## Σ79 (11 1 6)[11-2] symmetric tilt grain boundary in bcc W
r2SCAN results
shortest tungsten-tungsten distance: 2.43 angstrom